Calculated properties

Crystal  Symmetry  Case  Method  Result
Ga4Hf3Ge2O16  C2/m  -  r2SCAN  magnetic moment per atom 0.00 μB/atom
K2SnH6  Fm-3m  -  HSE06  calculated band gap 2.21 eV
Na₄RuGe  P4/nmm  -  r2SCAN  enthalpy of formation -0.08 eV per atom
RaTcO₃  Pm3̄m  -  harmonic phonons (r²SCAN, with PBEsol+U's Born charges)  lowest Γ-point optical phonon frequency (r2SCAN, negative if imaginary) 144 cm⁻¹; ω_max(Γ) (r2SCAN, no LO-TO splitting) 426 cm⁻¹; lowest r2SCAN phonon frequency at zone-boundary points q = G/2 (negative if imaginary) 87 cm⁻¹; frequency of the most unstable phonon mode from r2SCAN (negative, or 0 if all modes are stable) 0 cm⁻¹; maximum phonon frequency (r2SCAN) 687 cm⁻¹; average phonon frequency ⟨ω⟩ calculated with r2SCAN 302 cm⁻¹
NaAlTe₃  Pnma  temperature: 300  Boltzmann equation in PET-MAD, on a structure that the potential relaxed and DFT didn't  MLIP-BTE ⟨κ_lat⟩ at 300 K 0.84 W/mK; lattice thermal conductivity (LTC) along the highest-LTC direction, MLFF-based BTE, 300 K 1.08 W/mK; LTC in the most thermally resistive direction at 300 K from the phonon Boltzmann equation with MLIP force constants 0.60 W/mK; lattice thermal conductivity anisotropy ratio κ_max/κ_min at 300 K (BTE, machine-learned potential) 1.82; κL,avg (300 K, isotopically pure, BTE, MLIP) 0.84 W/mK; MLIP-predicted mean relative line width of the phonon modes at 300 K from the Peierls-Boltzmann equation 4.52 %
Cs₅SiBiAs₂  P2₁/m  -  r2SCAN  enthalpy of formation -0.52 eV per atom
Hf3TiNi4Ge4  P-43m  -  r2SCAN  K0 157 GPa
BaGeTeO₆  P312  -  G0W0 from r²SCAN (with r²SCAN's spin-orbit coupling added)  calculated Eg,dir − Eg (G0W0+SOC) 0.17 eV
CuMg₅O₆  C2/m  -  r²SCAN+U  D_calc 4.16 g/cm^3; decomposition energy (negative if stable) 24 meV atom⁻¹
Ge₂SbAs₃  P3m1  -  r²SCAN+rVV10  average volume per atom 25.8 A^3/atom
Ti₇SiO₁₆  R3̄  -  r²SCANh  D_calc 4.67 g/cm^3; decomposition energy (negative if stable) 276 meV atom⁻¹
Ni₂OsIr₂  C2/m  -  r2SCAN  ωp,mid/ωp,max (principal values) 0.88; flat-surface solar absorptance 27 %; visible light transmittance of a film 10 nm thick 7 %; negative of the ratio of the real to the imaginary part of the permittivity at 633 nm 0.20; reflectivity at 633 nm 71 %; reflectance difference between polarizations at 633 nm 4 points